| Crystal | Space group | Method | Result |
|---|---|---|---|
| SrO2 | Immm | DFT-HSE06 | calculated minimum direct energy gap 4.33 eV |
| monoclinic SnZnAg2Te3Se | Cm | r2SCAN+rVV10 | phonon mean free path at 50% cumulative lattice thermal conductivity at 300 K (BTE, r2SCAN) 16.9 nm; r2SCAN+rVV10 four-phonon scattering fraction for heat-carrying modes at 300 K 28.5 % |